Calculated properties

crystal	symmetry	case	theory	result
PdIr (110)	P4/mmm	thickness t = 3.9 Å	GGA-PBE	average distance from each atom to its closest neighbor 2.581 Å; separation of the film's two opposite outermost atomic planes 2.100 Å; separation of the closest pair of atoms 2.483 Å
K2PtCl6-type WRb2Cl6 (111)	-	thickness t = 17.0 Å	GGA-PBEsol	average distance from each atom to its closest neighbor 2.600 Å; separation of the film's two opposite outermost atomic planes 14.15 Å; separation of the closest pair of atoms 2.360 Å
CaHfO2F2	R3m	(11-20) surface, 3.7 Å film	GGA-PBEsol	average distance from each atom to its closest neighbor 2.041 Å; separation of the film's two opposite outermost atomic planes 2.591 Å; separation of the closest pair of atoms 1.936 Å
Sn2GeSi	Cm	(010) surface, 5.5 Å film	GGA-PBEsol	average distance from each atom to its closest neighbor 2.714 Å; separation of the film's two opposite outermost atomic planes 3.775 Å; separation of the closest pair of atoms 2.565 Å
rock-salt PbSe	Fm-3m	(001) surface, 6.2 Å film	r²SCAN	average distance from each atom to its closest neighbor 2.796 Å; separation of the film's two opposite outermost atomic planes 2.825 Å; separation of the closest pair of atoms 2.796 Å
Ti3Cr2N5	C2/m	(100) surface, 4.3 Å film	GGA-PBEsol	average distance from each atom to its closest neighbor 1.878 Å; separation of the film's two opposite outermost atomic planes 3.139 Å; separation of the closest pair of atoms 1.774 Å
fcc technetium (001)	-	thickness t = 21.3 Å	GGA-PBE	average distance from each atom to its closest neighbor 2.693 Å; separation of the film's two opposite outermost atomic planes 19.12 Å; separation of the closest pair of atoms 2.626 Å
lithium metasilicate (Li2SiO3)	Cmc2_1	(110) surface plane, thickness t = 9.3 Å	r²SCAN	average distance from each atom to its closest neighbor 1.695 Å; separation of the film's two opposite outermost atomic planes 9.253 Å; separation of the closest pair of atoms 1.566 Å
Cu	Fm-3m	(001) surface, 8.9 Å film	r²SCAN	average distance from each atom to its closest neighbor 2.493 Å; separation of the film's two opposite outermost atomic planes 7.033 Å; separation of the closest pair of atoms 2.484 Å
moganite (silicon dioxide)	C2/c	(001) surface plane, thickness t = 3.4 Å	GGA-PBEsol	average distance from each atom to its closest neighbor 1.677 Å; separation of the film's two opposite outermost atomic planes 1.965 Å; separation of the closest pair of atoms 1.653 Å
CdI2-type platinum diselenide	-	atomically thin sheet, 5 monolayers	PBE+D3(BJ)	average distance from each atom to its closest neighbor 2.523 Å; height difference Δz between the highest and lowest atoms 22.06 Å; average interlayer spacing 4.865 Å
Al2CTe	-	thin film exposing the (11-20) face, about 7 Å thick, orientation given in the ordered crystal's axes, with selenium in place of the outermost tellurium	GGA-PBE	average distance from each atom to its closest neighbor 2.068 Å; height difference Δz between the highest and lowest atoms 6.204 Å; nearest-neighbor distance between a substituted site and the rest of the film 2.376 Å
WTaSi4 (010)	Cmmm	thickness t = 15.9 Å	GGA-PBEsol	average distance from each atom to its closest neighbor 2.577 Å; separation of the film's two opposite outermost atomic planes 14.34 Å; separation of the closest pair of atoms 2.528 Å
sodium zinc antimonide (NaZnSb)	P4/nmm	(100) surface plane, thickness t = 11.0 Å	GGA-PBEsol	average distance from each atom to its closest neighbor 2.825 Å; separation of the film's two opposite outermost atomic planes 9.210 Å; separation of the closest pair of atoms 2.600 Å
SiWN2	P3m1	(11-20) surface, 5.8 Å film	GGA-PBE	average distance from each atom to its closest neighbor 1.842 Å; separation of the film's two opposite outermost atomic planes 4.938 Å; separation of the closest pair of atoms 1.733 Å
orthorhombic lanthanum tantalate (010)	-	thickness t = 22.0 Å	GGA-PBEsol	average distance from each atom to its closest neighbor 2.020 Å; separation of the film's two opposite outermost atomic planes 20.32 Å; separation of the closest pair of atoms 1.874 Å
hafnium orthosilicate (HfSiO4)	Cmmm	(010) surface plane, thickness t = 6.5 Å	GGA-PBEsol	average distance from each atom to its closest neighbor 1.836 Å; separation of the film's two opposite outermost atomic planes 5.884 Å; separation of the closest pair of atoms 1.734 Å
CuPt-ordered AlInP2 (11-20)	R3m	thickness t = 12.1 Å	GGA-PBE	average distance from each atom to its closest neighbor 2.412 Å; separation of the film's two opposite outermost atomic planes 10.90 Å; separation of the closest pair of atoms 2.346 Å
D019 Fe3Ge (0001)	-	thickness t = 8.3 Å	GGA-PBEsol	average distance from each atom to its closest neighbor 2.470 Å; separation of the film's two opposite outermost atomic planes 6.617 Å; separation of the closest pair of atoms 2.445 Å
FePd	P63/mmc	(10-10) surface, 6.9 Å film	GGA-PBEsol	average distance from each atom to its closest neighbor 2.559 Å; separation of the film's two opposite outermost atomic planes 5.687 Å; separation of the closest pair of atoms 2.474 Å
O'3-sodium nickelate (100)	-	thickness t = 10.0 Å	r²SCAN	average distance from each atom to its closest neighbor 1.974 Å; separation of the film's two opposite outermost atomic planes 9.402 Å; separation of the closest pair of atoms 1.842 Å
WTaN2 (11-20)	P3m1	thickness t = 9.1 Å	GGA-PBEsol	average distance from each atom to its closest neighbor 2.000 Å; separation of the film's two opposite outermost atomic planes 8.038 Å; separation of the closest pair of atoms 1.899 Å
TaNbRu2	P4/mmm	(110) surface, 4.3 Å film	GGA-PBE	average distance from each atom to its closest neighbor 2.615 Å; separation of the film's two opposite outermost atomic planes 2.126 Å; separation of the closest pair of atoms 2.602 Å
Ca2Sn	Pnma	(001) surface, 9.6 Å film	GGA-PBE	average distance from each atom to its closest neighbor 3.200 Å; separation of the film's two opposite outermost atomic planes 8.719 Å; separation of the closest pair of atoms 3.114 Å
TiZrSi4 (010)	P2_1/m	thickness t = 5.4 Å	GGA-PBE	average distance from each atom to its closest neighbor 2.508 Å; separation of the film's two opposite outermost atomic planes 3.805 Å; separation of the closest pair of atoms 2.373 Å
wurtzite cadmium(II) sulfide (11-20)	P6_3mc	thickness t = 4.1 Å	GGA-PBEsol	average distance from each atom to its closest neighbor 2.449 Å; separation of the film's two opposite outermost atomic planes 2.420 Å; separation of the closest pair of atoms 2.449 Å
Ge2SbScSe5	P3m1	sheet, 2 layers	rev-vdW-DF2	average distance from each atom to its closest neighbor 2.760 Å; height difference Δz between the highest and lowest atoms 29.22 Å; average interlayer spacing 16.09 Å
Zn2SSe	R3m	(11-20) surface, 3.9 Å film	GGA-PBE	average distance from each atom to its closest neighbor 2.307 Å; separation of the film's two opposite outermost atomic planes 2.508 Å; separation of the closest pair of atoms 2.269 Å
Cu2TeSe (11-20)	P-6m2	thickness t = 4.1 Å	GGA-PBE	average distance from each atom to its closest neighbor 2.493 Å; separation of the film's two opposite outermost atomic planes 2.781 Å; separation of the closest pair of atoms 2.451 Å
Al2Ga2P3Cl3 (100)	C2	thickness t = 15.4 Å	GGA-PBEsol	average distance from each atom to its closest neighbor 2.349 Å; separation of the film's two opposite outermost atomic planes 14.06 Å; separation of the closest pair of atoms 2.275 Å
GeBiSbTe4	Pm	atomically thin sheet, number of layers: 1	rev-vdW-DF2	average distance from each atom to its closest neighbor 2.991 Å; height difference Δz between the highest and lowest atoms 11.29 Å; lattice parameter a 4.272 Å; unit cell dimension b 7.407 Å
magnesium sulphide (MgS)	P6_3mc	(10-10) surface plane, thickness t = 10.3 Å	LDA	average distance from each atom to its closest neighbor 2.362 Å; separation of the film's two opposite outermost atomic planes 9.675 Å; separation of the closest pair of atoms 2.279 Å